According to r2SCAN, monoclinic Al$_2$Si$_2$O$_7$ [C2/c] has a bulk elastic modulus of 146 GPa. According to r2SCAN with HSE06 band edges, a PtZr gate on SiO$_2$ (remark: a learned potential made the glass; doubtful) has a hole barrier height of 5.58 eV.